{"compound": "Ca5Au2", "space_group": "C2/c", "system": "r2SCAN structure, axes b < c < a", "method": "r2SCAN + Boltzmann transport with a constant mean free path", "remark": "this method missed its lab check; the mean Hall coefficient's sign depends on the scattering that is assumed; the bands' parts of the mean Hall coefficient nearly cancel, so unequal scattering could change even its sign", "ordinary ⟨R_H⟩ (295 K, B → 0, orientation average) [×10⁻¹⁰ m³/C]": 0.003}
{"compound": "tetragonal Hf2Hg", "space_group": "I4/mmm", "system": "r²SCAN geometry", "method": "HSE06 + Boltzmann transport with a constant relaxation time", "remark": "the same calculation in r2SCAN missed its lab check on Hall coefficients for a constant mean free path; the lattice has imaginary phonons at 295 K in one or more functionals; the mean Hall coefficient's sign depends on the scattering that is assumed", "initial slope dρ_H/dB of the ordinary Hall resistivity for B ∥ a at 295 K (negative if electron-like) [×10⁻¹⁰ m³/C]": -2.07, "R_H (ordinary, B → 0, B ∥ c, T = 295 K, negative if electron-like) [×10⁻¹⁰ m³/C]": 0.733, "ordinary ⟨R_H⟩ (295 K, B → 0, orientation average) [×10⁻¹⁰ m³/C]": -1.13}
{"compound": "tetragonal Lu2Au2In", "space_group": "P4/mbm", "system": "r²SCAN geometry", "method": "PBEsol + Boltzmann transport with a constant mean free path", "remark": "the same calculation in r2SCAN missed its lab check; so anisotropic that a polycrystal's value can lie far from the mean", "initial slope dρ_H/dB of the ordinary Hall resistivity for B ∥ a at 295 K (negative if electron-like) [×10⁻¹⁰ m³/C]": 2.71, "R_H (ordinary, B → 0, B ∥ c, T = 295 K, negative if electron-like) [×10⁻¹⁰ m³/C]": -1.79, "ordinary ⟨R_H⟩ (295 K, B → 0, orientation average) [×10⁻¹⁰ m³/C]": 1.21}
{"compound": "Zr2Al", "space_group": "I4/mcm", "system": "r2SCAN structure", "method": "r2SCAN + SOC + Boltzmann transport with a constant mean free path", "remark": "the same calculation in r2SCAN missed its lab check", "initial slope dρ_H/dB of the ordinary Hall resistivity for B ∥ a at 295 K (negative if electron-like) [×10⁻¹⁰ m³/C]": 0.651, "R_H (ordinary, B → 0, B ∥ c, T = 295 K, negative if electron-like) [×10⁻¹⁰ m³/C]": 3.38, "ordinary ⟨R_H⟩ (295 K, B → 0, orientation average) [×10⁻¹⁰ m³/C]": 1.56}